| compound | space group | functional | remark | net magnetization [Bohr magnetons per atom] |
|---|---|---|---|---|
| Cs2TlInF6 | Fm-3m | r2SCAN | - | 0.00 |
| Ti2Co | I4/mcm | PBEsol | - | 0.00 |
| Ho3Au3Bi4 | I-43d | PBE | 4f moments left out | 0.00 |
| CoTiVS4 | Cm | r2SCAN | - | 0.00 |
| MnPdAu | P4/nmm | r2SCAN | - | 0.00 |
| Dy5Tl4 | Cmce | PBE | 4f moments left out | 0.00 |
| LiCaZr2F11 | C2/m | r2SCAN | - | 0.00 |
| Cs2LiLuCl6 | Fm-3m | r2SCAN | - | 0.00 |
| K2NaSe2Br | P63/mmc | r2SCAN+rVV10 | - | 0.00 |
| potassium aurate | Pmmm | r2SCANh | - | 0.00 |
| SrCaRu2O6 | Pmc21 | r2SCAN | - | 0.40 |
| platinum difluoride | Immm | r2SCAN+rVV10 | the magnetic order is undecided | 0.00 |